First-principles data

Q: What does DFT-PBEsol give for the neutral Va_N defect in cubic Hf7Nb2N9 (Fm-3m, #225)?
A: The change of the net moment by a vacancy is 0.00 μB.

Task: estimate the r2SCAN+rVV10 result for a neutral La vacancy in La2IrTe (R-3m).
Answer: change of the net moment by a vacancy 0.00 μB